Calculated properties

compound	system	functional	remark	result
unsupported 6-cation-layer HfO₂ (110) slab cleaved from the tetragonal P42/nmc phase	indexing cell 3.6 Å × 3.6 Å × 5.2 Å, O-to-NH substitution density of 1 per 26 Å² per side	one-shot HSE06 on r²SCAN+rVV10 orbitals and geometries	not checked against measurements; the film left that phase as it relaxed, and what it became depends on the search	slab excess energy over the bulk crystal and isolated NH₃ and H₂O at 0 K, divided by the combined area of both faces 1.875 J/m²; ΔE vs. bulk m-phase (P21/c) and free NH₃ and H₂O at 0 K 662.6 meV per cation
substrate-free ZrO₂ film with a thickness of 6 cation layers, cut parallel to the (001) plane of the polar Pca21 crystal	polar axis [001], 4 H₂O added to each side of the 27 Å² surface cell, positive and negative refer to the as-cut polarization	r²SCAN+rVV10	not checked against measurements; the film left that phase as it relaxed, and what it became depends on the search	surface excess energy per unit area relative to the parent crystal and gaseous H₂O at 0 K, averaged over both sides -1.047 J/m²; energy with respect to the bulk monoclinic (P21/c) phase and isolated H₂O at 0 K -256.0 meV per cation